3R-WS2 (R3m) by PBE (remark: doubtful: it includes the strain energy of another functional's geometry) → energy relative to the trigonal prismatic (2H) structure 1.27 meV/atom